When USeI (Pmmn) is calculated with r2SCAN+rVV10, the minimum uranium–selenium bond distance d_min is 2.93 Å and the minimum uranium–iodine bond distance d_min is 3.14 Å.
When FrAlSe2 (C2/c) is calculated with r2SCAN+rVV10, the minimum aluminum–selenium bond distance d_min is 2.39 Å and the minimum francium–selenium bond distance d_min is 3.80 Å.
When CaMnTe2 (P-3m1) is calculated with r2SCAN+rVV10, the minimum manganese–tellurium bond distance d_min is 2.94 Å and the minimum calcium–tellurium bond distance d_min is 3.15 Å.
When NbFe2Pt (P4/mmm) is calculated with r²SCAN, the minimum iron–platinum bond distance d_min is 2.68 Å and the minimum niobium–iron bond distance d_min is 2.68 Å.
We ran r²SCAN on Mg4Au3Ge (P4/mmm) and found that its minimum magnesium–gold bond distance d_min is 2.82 Å and its minimum magnesium–germanium bond distance d_min is 2.94 Å.
When Pd6SnSb2 (P-62m) is calculated with r²SCAN, the minimum palladium–antimony bond distance d_min is 2.64 Å and the minimum palladium–tin bond distance d_min is 2.72 Å.
When Y10OsAl3 (P63/mmc) is calculated with r²SCAN, the minimum yttrium–osmium bond distance d_min is 2.78 Å and the minimum yttrium–aluminum bond distance d_min is 3.05 Å.
When Sr2CeBiO6 (P2_1/c) is calculated with r²SCAN, the minimum bismuth–oxygen bond distance d_min is 2.23 Å, the minimum cerium–oxygen bond distance d_min is 2.24 Å and the minimum strontium–oxygen bond distance d_min is 2.51 Å.
We ran r²SCAN on Rb5ThO5 (C2/m) and found that its minimum thorium–oxygen bond distance d_min is 2.23 Å and its minimum rubidium–oxygen bond distance d_min is 2.74 Å.
When Sc5Ni4Ge4Si2 (Immm) is calculated with r²SCAN, the minimum nickel–silicon bond distance d_min is 2.32 Å, the minimum nickel–germanium bond distance d_min is 2.36 Å, the minimum scandium–silicon bond distance d_min is 2.66 Å and the minimum scandium–germanium bond distance d_min is 2.67 Å.
When La5Pt2Al3 (Cmcm) is calculated with r²SCAN, the minimum platinum–aluminum bond distance d_min is 2.50 Å, the minimum lanthanum–platinum bond distance d_min is 2.93 Å and the minimum lanthanum–aluminum bond distance d_min is 3.20 Å.
We ran r2SCAN+U on Cs3TlCo2F8 (P-3m1) and found that its minimum cobalt–fluorine bond distance d_min is 1.88 Å, its minimum thallium–fluorine bond distance d_min is 2.66 Å and its minimum cesium–fluorine bond distance d_min is 2.76 Å.
We ran r2SCAN+rVV10 on Cs2ZnTiS4 (Fddd) and found that its minimum titanium–sulfur bond distance d_min is 2.26 Å, its minimum zinc–sulfur bond distance d_min is 2.34 Å and its minimum cesium–sulfur bond distance d_min is 3.58 Å.
When Y2MnN3 (Immm) is calculated with r²SCAN, the minimum manganese–nitrogen bond distance d_min is 1.87 Å and the minimum yttrium–nitrogen bond distance d_min is 2.32 Å.
We ran r2SCAN+rVV10 on NaAg2AuCl8 (P2/m) and found that its minimum gold–chlorine bond distance d_min is 2.31 Å, its minimum silver–chlorine bond distance d_min is 2.45 Å and its minimum sodium–chlorine bond distance d_min is 2.64 Å.
When Sc4Co2RuGa (R-3m) is calculated with r²SCAN, the minimum scandium–ruthenium bond distance d_min is 2.69 Å, the minimum scandium–cobalt bond distance d_min is 2.74 Å and the minimum scandium–gallium bond distance d_min is 2.83 Å.
When LaOTeS2 (P4/nmm) is calculated with r²SCAN, the minimum lanthanum–oxygen bond distance d_min is 2.38 Å and the minimum tellurium–sulfur bond distance d_min is 2.38 Å.
We ran r²SCAN on BaPd6As4 (P-6m2) and found that its minimum palladium–arsenic bond distance d_min is 2.54 Å and its minimum barium–arsenic bond distance d_min is 3.23 Å.
We ran r²SCAN on Zr3Ni4Sb2As2 (I-42m) and found that its minimum zirconium–nickel bond distance d_min is 2.50 Å, its minimum nickel–antimony bond distance d_min is 2.53 Å and its minimum nickel–arsenic bond distance d_min is 2.54 Å.
We ran r²SCAN on Ti4AuSbN2 (P-6m2) and found that its minimum titanium–nitrogen bond distance d_min is 2.10 Å, its minimum titanium–gold bond distance d_min is 2.84 Å and its minimum titanium–antimony bond distance d_min is 2.85 Å.
When K2BiPuSe4 (P2/m) is calculated with r2SCAN+rVV10, the minimum plutonium–selenium bond distance d_min is 2.93 Å, the minimum bismuth–selenium bond distance d_min is 2.96 Å and the minimum potassium–selenium bond distance d_min is 3.27 Å.
When Ba2Ga5Ge3 (Ibam) is calculated with r²SCAN, the minimum gallium–germanium bond distance d_min is 2.60 Å, the minimum Ga–Ga interatomic distance is 2.66 Å and the minimum barium–gallium bond distance d_min is 3.46 Å.
We ran r²SCAN on Ta6VOs (I4/mmm) and found that its minimum tantalum–osmium bond distance d_min is 2.76 Å, its minimum tantalum–vanadium bond distance d_min is 2.76 Å and its minimum Ta–Ta interatomic distance is 2.82 Å.
We ran r²SCAN on KAm2F8 (C2/m) and found that its minimum americium–fluorine bond distance d_min is 2.26 Å and its minimum potassium–fluorine bond distance d_min is 2.78 Å.
When Ti4GaSiN2 (P-6m2) is calculated with r²SCAN, the minimum titanium–nitrogen bond distance d_min is 2.07 Å, the minimum titanium–silicon bond distance d_min is 2.64 Å and the minimum titanium–gallium bond distance d_min is 2.77 Å.
We ran r²SCAN on Sc3RuGa2AlGe2 (Amm2) and found that its minimum ruthenium–aluminum bond distance d_min is 2.54 Å, its minimum ruthenium–gallium bond distance d_min is 2.59 Å, its minimum aluminum–germanium bond distance d_min is 2.60 Å and its minimum scandium–ruthenium bond distance d_min is 2.77 Å.
When Li4Re3O8 (R-3m) is calculated with r²SCAN, the minimum lithium–oxygen bond distance d_min is 1.84 Å and the minimum rhenium–oxygen bond distance d_min is 2.02 Å.
When Tm4Rh7Ge6 (Im-3m) is calculated with r²SCAN, the minimum rhodium–germanium bond distance d_min is 2.55 Å and the minimum thulium–rhodium bond distance d_min is 2.93 Å.
We ran r²SCAN on Cs4B9S9 (P-1) and found that its minimum B–B interatomic distance is 1.76 Å, its minimum boron–sulfur bond distance d_min is 1.76 Å and its minimum cesium–sulfur bond distance d_min is 3.47 Å.
We ran r2SCAN+rVV10 on CaBi3 (Cmcm) and found that its minimum Bi–Bi interatomic distance is 3.15 Å and its minimum calcium–bismuth bond distance d_min is 3.31 Å.
We ran r²SCAN on Y3CuSi2 (Pnma) and found that its minimum copper–silicon bond distance d_min is 2.45 Å and its minimum yttrium–copper bond distance d_min is 2.83 Å.
We ran r²SCAN on CaNi2Si3 (Cmcm) and found that its minimum nickel–silicon bond distance d_min is 2.30 Å and its minimum calcium–silicon bond distance d_min is 3.10 Å.